r2SCAN+SOC run on hexagonal SrAu4Zn6 [P-6m2], substitutional Cd on the Au site (Cd_Au) (9-fold site), dopant: Cd, 8.33% finished: density of states within about 0.4 eV of the Fermi level = 0.343 states/eV per atom
HSE06 run on CrTiTaC3 [Cm] finished: density of states within about 0.4 eV of the Fermi level = 0.106 states/eV per atom, largest spin moment on one atom = 2.069 μB
N12 run on Co3PdN [Pm-3m], neutral Co-on-Pd antisite, 35-atom cell finished: density of states within about 0.4 eV of the Fermi level = 1.248 states/eV per atom, spin polarisation near the Fermi level = -58.24 %, net spin moment of the cell = 35.21 μB, largest spin moment on one atom = 1.915 μB
HSE06 run on orthorhombic CaTi2IrO8 [Cmmm], neutral O self-interstitial (O_i), calculated in a cell of 24 atoms finished: density of states within about 0.4 eV of the Fermi level = 0.286 states/eV per atom